First-principles data

β-Si3N4(0001) with 6.0 NH2 and 6.0 NH per nm², Zr atom (in Cl2H2NZr; bonded to N and 2 Cl, and to 4 N of the surface) of the adsorbed product of the step N-ZrCl3* + NH3 → N-ZrCl2(NH2)* + HCl (earlier: ZrCl4 binds at N-H and loses Cl as HCl), coverage 0.67 per nm² by PBEsol ΔSCF on r²SCAN+rVV10 geometries (remark: its lab check passed, but had no case like this; its calibration, in a metal, may not carry over; the product may have lower forms; less sure for a transition metal in a compound) -> Zr 3d5/2 core-electron binding energy (CEBE) from the adsorbate-free substrate's vacuum level on a scale anchored to one measured line 184.57 eV
Si, Au_{Si}-Fᵢ, charge 0, spin 1, about Cs symmetry, nucleus: Si with 4 Si at 2.34 to 2.36 Å, 3.74 Å from the atom with the most spin by PBEsol on HSE06 geometries (remark: the ground state is unsure) -> Voronoi spin population of the atom 0.042 electrons
NiSi2 [Fm-3m], free-standing 0.63 nm diameter [110] nanowire, 9 atoms per repeat, as Ni3Si6 by DFT-r2SCAN -> average bond length change upon relaxation from the ideal cut -2.6 %, maximum wire width measured from nucleus to nucleus 4.5 Å
gaseous Ru(CO)2(N2)⁺, doublet, cation of: dicarbonyl(dinitrogen)ruthenium by ωB97X-D3(BJ) -> zero-point vibrational energy 0.679 eV, harmonic wavenumber of the lowest-frequency vibration 79 cm^-1, highest ν_harm 2492 cm^-1
amorphous In-Ga-Zn-O (In:Ga:Zn = 1:3:2), O atom (bonded to 1 In, 2 Ga and 1 Zn; 2.83 Å from the defect) at an O vacancy holding one H (charge -1; as H on metal; the missing O was bonded to 3 Ga and 1 Zn; nearest metals Ga at 2.0 Å, Ga at 2.2 Å, Ga at 2.4 Å, Zn at 2.4 Å and Ga at 3.0 Å) by LAK on r²SCAN geometries (remark: such values missed their lab check; a learned potential made the glass; it may ionize in a larger cell; metals trap two of the electrons, and in HSE06 such forms are almost never as stable as charge +1; includes a lasting rearrangement of the glass) -> ¹⁷O quadrupolar coupling constant C_Q 1.43 MHz
the gas-phase dissociative ionization e⁻ + CH2=CHCN → CH2CCN⁺ + H + 2 e⁻, parent molecule: acrylonitrile by r²SCAN-D4//ωB97X-D3(BJ) -> 0 K thermochemical threshold energy 13.51 eV
non-crystalline In-Ga oxide of metal composition In:Ga = 1:1, Ga atom (bonded to 4 O; 3.79 Å from the defect) at an O vacancy holding two H (charge +2; as one H on metal and a hydroxyl; the missing O was bonded to 1 In and 2 Ga; nearest metals Ga at 1.8 Å, Ga at 1.9 Å, In at 2.4 Å, Ga at 3.4 Å and In at 3.8 Å) by HSE06 on r²SCAN geometries (remark: such values missed their lab check; a learned potential made the glass) -> C_Q(⁷¹Ga) 7.9 MHz
single F-for-O substitution in an amorphous oxide with cation composition In:Ga:Zn = 10:1:1, O site, originally CN = 4 with r(O–In) = 2.09, 2.15, 2.26, 2.42 Å by HISS (remark: a learned potential made the glass; not checked against measurements; one site in one model) -> E_c − ε(+1/-1) -1.14 eV
Hf₀.₅Zr₀.₅O₂ with the monoclinic P21/c structure and 6.25% cationic substitution by Ti, in-plane lattice fixed to the polar phase's (001) plane at -1% biaxial strain, most stable orientation of this phase, one Hf₁₅Zr₁₅Ti₂O₆₄ special quasirandom structure by DFT-PBEsol (remark: not checked against measurements) -> min(a_pc, b_pc, c_pc) 4.964 Å, b_pc (a_pc ≤ b_pc ≤ c_pc) 5.181 Å, long-axis lattice parameter of the pseudocubic cell 5.294 Å
interstitial H in amorphous In-Ga-Zn oxide (In:Ga:Zn = 1:1:2), mean over O sites bonded to 2 In + 1 Ga + 1 Zn by DFT-r2SCAN (remark: a learned potential made the glass; not checked against measurements) -> site energy relative to the O-site mean in charge state +1 0.20 eV
interstitial molecular O₂ in amorphous gallium zinc oxide (Ga:Zn = 5:1), at a void-edge site hosting molecular O₂ (S = 1) at q = 0, neither O coordinated to a metal by HISS (remark: a learned potential made the glass; not checked against measurements, and a related check on crystals missed; one site in one model) -> E_c − ε(0/-2) 1.33 eV, E_c − ε(0/-1) 1.45 eV, E_c − ε(-1/-2) 1.21 eV
single Ti atom on suspended 1H-MoS₂ monolayer with a nearest opposite-face pair of S vacancies at 6% biaxial tension by RPBE on r²SCAN+rVV10 geometries (remark: the same calculation in r2SCAN+rVV10 missed its lab check) -> binding energy at the most stable site, relative to the free atom (positive = bound) 5.01 eV, most favourable site energy, adatom on the perfect sheet taken as zero -2.33 eV
gas-phase reaction SnMe3(NC4H8) → SnMe3 + NC4H8, NC4H8: pyrrolidino by ωB97M-V//PBE0-D3(BJ) (remark: not checked against measurements) -> BDE_298 260.4 kJ mol⁻¹, reaction free energy at 298 K and 1 bar 207 kJ mol⁻¹, reaction free energy at 500 K and 1 bar 168 kJ mol⁻¹, reaction free energy at 700 K and 1 bar 130 kJ mol⁻¹
HNEt2 adsorbed on bare Ru(0001), 0.99 intact molecules per nm² by r²SCAN+rVV10 -> net charge of the adsorbed species by Bader partitioning 0.09 e, adsorbate-induced work function change -1.32 eV
bixbyite In₂O₃, Be_{In}, In site with 6 O ligands, mean bond length 2.19 Å, net spin moment 2 μB when the charge is +1 and 1 μB when it is 0 by HISS (remark: the same atoms are lower as another defect; the host also self-traps holes; from an extrapolated curve; such barriers missed their lab check, and real ones can be far lower) -> hole capture barrier E_b (classical, CCD, initial charge state q = 0) 0.01 eV
wurtzite GaN [P63mc], Nb on Ga's site, net spin 1 μB at charge +1 and 2 μB at charge 0 by DD-r²SCAN -> mass-weighted atomic displacement between the relaxed +1 and 0 charge states 1.25 amu^½ Å, largest atom displacement on changing charge state, +1/0 0.10 Å
aqueous cleavage of the Ge-O bond of Ge(OH)2F-OSiH3 (a cluster model of SiGe's oxide) by H2O2 (keeping its O-O bond), 1 M etchant, 3 more waters treated explicitly, associative channel by ωB97M-V/SMD//B3LYP-D4 (remark: this method missed its lab check) -> ΔE‡_elec(gas) contribution to ΔG‡ (25 °C) -69.2 kJ mol⁻¹, implicit solvation term in ΔG‡ (25 °C) 57.5 kJ mol⁻¹, ZPE part of the Gibbs barrier (25 °C) 6.8 kJ mol⁻¹, thermal enthalpy contribution to ΔG‡ at 25 °C -3.1 kJ mol⁻¹, entropic contribution (−TΔS‡) to the Gibbs free energy of activation at 25 °C 59.9 kJ mol⁻¹
rutile TiO2 with 3 Si for Ti in 8 formula units, one quasi-random cell, stress-free, space group P-1, the ideal rutile cell's axes a ≤ b, single domain at 0 K and fixed strain by DFT-PBEsol (remark: the same calculation in r2SCAN+rVV10 missed its lab check; functionals give different space groups; undoped rutile TiO2 comes out much too soft) -> lowest principal static dielectric constant 31.5, second-largest eigenvalue of the total (electronic + ionic) dielectric tensor 38.1, largest eigenvalue of the static dielectric tensor 58.4
interstitial H in amorphous Ga2O3, mean over 14 sites with 2 Ga around the site by DFT-HSE06 (remark: a learned potential made the glass; not checked against measurements) -> E_a,min of the single hop from H on metal to hydroxyl, q = -1 1.48 eV
the reaction Ti(C6H6)2(g) + 9/2 [AlH(CH3)2]2(g) → Al3Ti(s) + 6 Al(CH3)3(g) + 2 C6H6(g) + 9/2 H2(g) by ωB97M(2) with measured sublimation enthalpies and rev-vdW-DF2's formation energy of the solid (remark: the same calculation in ωB97M-V missed its lab check) -> reaction enthalpy at 298 K 1.28 eV
polar orthorhombic (Pca21) HfO₂ with Sc on 12.5% of the cation sites and compensating vacancies on 3.12% of the O sites, unstressed, a single quasi-random Hf₂₈Sc₄O₆₂ supercell, uniform P reversal in which polar and spacer layers trade places by r²SCAN+rVV10 (remark: not checked against measurements) -> switching barrier E_b 61.8 meV per formula unit, energy difference between the reversed and initial states at fixed dopant positions 27.6 meV per formula unit, half the switched polarization along c 44.9 μC cm⁻²
pristine (100) face of TiN, ordered monolayer of the thiol C12H26S (R-SH → RS* + ½ H2, R = dodecyl), Γ = 3.2 molecules nm⁻², 2/cell by rev-vdW-DF2 (remark: this kind of calculation missed its lab check; such tilts were far too large) -> average angle between the molecular tails and the surface normal 56.5 °
H-precovered Ge₀.₈₇₅Sn₀.₁₂₅(001)-(2×1), reaction site excepted, under −1.9% epitaxial strain to match Ge, reaction SiHCl3(g) → SiHCl2* + Cl* (dissociative adsorption) at the two atoms of one dimer (bare Ge and bare Ge), periodic surface cell, 2.56 nm² by HSE06-D3(BJ)//r²SCAN+rVV10 (remark: r2SCAN+rVV10 missed its lab check on barriers; a barrierless path may exist; one random arrangement of the alloy) -> surface reaction barrier from the adsorbed reactant, E_act 0.43 eV, transition-state energy relative to the separated reactants -0.11 eV, reverse barrier 1.64 eV, overall energy barrier (largest rise from any state to a later one) 0.43 eV
non-crystalline In-Ga oxide of metal composition In:Ga = 1:2, In atom (bonded to 5 O at 2.04 to 2.24 Å), no defects, quench #1 by r²SCAN with semicore states (remark: such values missed their lab check, which had only other elements; a learned potential made the glass) -> indium-115 quadrupolar coupling C_Q 405 MHz